Simulation summary

OH-terminated amorphous SiO₂ (4.1 OH nm⁻²), C atom (in a molecule with no bond to the surface; bonded to 2 C; one of 2 alike) of intact adsorbed 3-hexyne, surface coverage 0.69 nm⁻²; PBEsol ΔSCF on r2SCAN+rVV10 geometries (remark: not checked against measurements; one small patch, and a learned potential made the glass; the surface is metastable, as it has a lower form); core-level C 1s binding-energy shift (relative to C bonded to 2 C in gaseous hexyne) 0.53 eV